Calculated properties

Compound & Symmetry & Theory & Lowest optical phonon at Γ (negative if imaginary) by r2SCAN [cm⁻¹] & Highest phonon at Γ without the LO shift by r2SCAN [cm⁻¹] & Lowest phonon among the waves that double the cell (negative if imaginary) by r2SCAN [cm⁻¹] & Most imaginary phonon (negative, or 0 if there is none) by r2SCAN [cm⁻¹] & Top of the phonon spectrum by r2SCAN [cm⁻¹] & Mean phonon frequency by r2SCAN [cm⁻¹] \\
\hline
spinel Al2ZnSe4 & - & r2SCAN, harmonic & 92 & 385 & 54 & 0 & 387 & 187 \\
RbK5Si6B18 & P3m1 & r2SCAN, harmonic & 90 & 1031 & 49 & 0 & 1031 & 493 \\
B8 MgTe & - & r2SCAN+rVV10, harmonic & 95 & 311 & 53 & 0 & 311 & 140 \\
CaB2O4 & P21/c & r2SCAN, harmonic & 82 & 1157 & 79 & 0 & 1184 & 592 \\
Ir2Os5B7 & #187 & r2SCAN, harmonic & 56 & 719 & 29 & 0 & 724 & 374 \\
LiLuScTaO6 & Pm & r2SCAN, harmonic & 84 & 786 & 47 & 0 & 798 & 364 \\
MoLaN3 & #161 & r2SCAN, harmonic & 93 & 942 & 72 & 0 & 942 & 354 \\
FePd7Be8 & Pm-3m & r2SCAN, harmonic & 85 & 527 & 71 & 0 & 527 & 291 \\